Simulation summary

Al<sub>8</sub>Mo<sub>3</sub> [C2/m], Al on the Mo site, mirror-plane site (m), 4 equivalent positions per conventional cell with β = 101°
functional: PBEsol + dilute-defect thermodynamics with r2SCAN vibrations
remark: not checked against measurements
log10 of the equilibrium concentration per lattice site at 400 °C (stoichiometric crystal): -12.4
log10 of the equilibrium concentration per lattice site at 400 °C (0.2 at.% excess Al): -2.7
log10 of the equilibrium concentration per lattice site at 400 °C (0.2 at.% excess Mo): -21.7

Al<sub>3</sub>Li [Pm-3m], Li on the Al site
functional: r2SCAN + dilute-defect thermodynamics with r2SCAN vibrations
remark: not checked against measurements
log10 of the equilibrium concentration per lattice site at 400 °C (stoichiometric crystal): -2.3
log10 of the equilibrium concentration per lattice site at 400 °C (0.2 at.% excess Al): -2.4
log10 of the equilibrium concentration per lattice site at 400 °C (0.2 at.% excess Li): -2.2

PdAl [P213], Al on Pd's site paired with interstitial Pd, lowest such form found
functional: RPBE + dilute-defect thermodynamics with r2SCAN vibrations
remark: not checked against measurements
log10 of the equilibrium concentration per lattice site at 400 °C (stoichiometric crystal): -21.9
log10 of the equilibrium concentration per lattice site at 400 °C (0.2 at.% excess Al): -18.3
log10 of the equilibrium concentration per lattice site at 400 °C (0.2 at.% excess Pd): -25.5

Al<sub>3</sub>Ta [I4/mmm], Ta on the Al site, D0_22 structure, Wyckoff multiplicity 4, site symmetry -4m2
functional: r2SCAN + dilute-defect thermodynamics with r2SCAN vibrations
remark: not checked against measurements
log10 of the equilibrium concentration per lattice site at 400 °C (stoichiometric crystal): -13.1
log10 of the equilibrium concentration per lattice site at 400 °C (0.2 at.% excess Al): -23.0
log10 of the equilibrium concentration per lattice site at 400 °C (0.2 at.% excess Ta): -5.7